Within PBEsol, strontium scandium aluminum oxide (Sr₂ScAlO₆) (Fm-3m, cubic) is found to have a DOS within ~0.2 eV of EF of 0.806 states/eV per atom, a VRH shear modulus G of 65.03 GPa, an E_VRH of 170.0 GPa, a c11 of 282.2 GPa, a c12 of 79.47 GPa and a c44 of 47.94 GPa. Within r²SCAN, ordered Sn₀.₆Si₀.₁Ge₀.₃ (R3m, rhombohedral) is found to have a highest Gamma-point phonon wavenumber of the calculated cell of 355.5 cm⁻¹ and an excess enthalpy over a mechanical mixture of R3m Sn₃Ge₂ and R3m Sn₃Si₂ of -0.625 meV per atom. Ta₂WSiC₄ (P3m1, trigonal) was studied in MACE-MPA-0 (machine-learned potential) (remark: without LO-TO splitting), where its highest-frequency Γ mode without LO–TO splitting equals 590 cm⁻¹. Within PBEsol, GaAl₆BN₈ (F-43m, cubic) is found to have a Poisson's ratio (Voigt–Reuss–Hill average) of 0.255, a Vickers hardness predicted by an empirical model of 18.69 GPa, an aggregate compressional wave velocity VP of 10.11 km/s, a transverse elastic wave velocity in the polycrystal of 5.801 km/s and a Debye temperature from elastic wave velocities of 890.4 K.